First-principles data

With RPBE on r2SCAN geometries, we obtain for an In dopant on a C site in dimolybdenum carbide [Pbcn] (remark: not checked against measurements) a defect formation energy of dissolved In, carbon chemical potential from diamond, In from its bulk of 7.82 eV.

With optB86b-vdW on r2SCAN geometries, we obtain for a W dopant on a Ni site in nickel disilicide [Fm-3m] (rich limits from the elemental reference phases or the onset of spontaneous vacancy formation, neglecting secondary compound phases) (remark: not checked against measurements) a solution energy of W under Ni-rich conditions, relative to bulk W of 2.12 eV and a solution energy of W under Si-rich conditions, relative to bulk W of 1.14 eV.